r2SCAN predicts that Ni3Ge (P63/mmc, #194) (on the lattice of Ni3Sn) has a calculated band gap of 0.00 eV. HSE06 predicts that CoMgSb (F-43m) has a calculated band gap of 0.00 eV. HSE06 predicts that RuPt (P4/mmm) (+4.5% shear strain between [100] and [001]) has a calculated band gap of 0.00 eV. PBEsol predicts that AlPtRh2 (P4/mmm, #123) has a calculated band gap of 0.00 eV. HSE06 gives ordered MgS0.25Te0.75 (Pmm2, #25) a calculated band gap of 2.66 eV. LDA predicts that NOIF4 (I4cm, #108) (at 3 GPa) has a calculated band gap of 0.82 eV. HSE06 predicts that ordered SnCdS0.5Se1.5 (R3m, #160) has a calculated band gap of 0.33 eV. PBEsol+DMFT gives CuBa2O3 (Immm, #71) (+0.75% biaxial strain in the (001) plane) a calculated band gap of 0.00 eV.